DFT results

* RbOsCl2F6 [Pmmn, #59]: r2SCAN+rVV10 shifted to the HSE06 gap long-wavelength refractive index 1.58, ion-clamped dielectric constant 2.48, real refractive index (589 nm) 1.60, long-wavelength Δn 0.126, birefringence at 589 nm 0.135, V-number 40
* CdS2O3·2H2O [P21/c, #14]: r2SCAN+rVV10 shifted to the HSE06 gap long-wavelength refractive index 1.77, ion-clamped dielectric constant 3.15, real refractive index (589 nm) 1.80, long-wavelength Δn 0.088, birefringence at 589 nm 0.098, V-number 37
* Cs2KMn3F12 [C2/c, #15]: r2SCAN+U shifted to the HSE06 gap long-wavelength refractive index 1.54, ion-clamped dielectric constant 2.37, real refractive index (589 nm) 1.57, long-wavelength Δn 0.037, birefringence at 589 nm 0.031, V-number 27
* C16H18 [C2/c, #15]: r2SCAN+rVV10 shifted to the HSE06 gap long-wavelength refractive index 1.78, ion-clamped dielectric constant 3.17, real refractive index (589 nm) 1.82, long-wavelength Δn 0.234, birefringence at 589 nm 0.265, V-number 24
* melilite-type Dy2Be2GeO7: r2SCAN shifted to the HSE06 gap long-wavelength refractive index 1.83, ion-clamped dielectric constant 3.36, real refractive index (589 nm) 1.85, long-wavelength Δn 0.030, birefringence at 589 nm 0.032, V-number 58
* Cs2AgCl3 [Pnma, #62]: r2SCAN+rVV10 shifted to the HSE06 gap long-wavelength refractive index 1.69, ion-clamped dielectric constant 2.85, real refractive index (589 nm) 1.71, long-wavelength Δn 0.013, birefringence at 589 nm 0.017, V-number 40
* RbLiCdO2 [C2/m, #12]: r2SCAN shifted to the HSE06 gap long-wavelength refractive index 1.85, ion-clamped dielectric constant 3.43, real refractive index (589 nm) 1.94, long-wavelength Δn 0.095, birefringence at 589 nm 0.130, direct absorption onset at α = 1 μm⁻¹ 2.72 eV
* Na3LuSi2O7 [P63/m, #176]: r2SCAN shifted to the HSE06 gap long-wavelength refractive index 1.59, ion-clamped dielectric constant 2.54, real refractive index (589 nm) 1.61, long-wavelength Δn 0.003, birefringence at 589 nm 0.004, V-number 61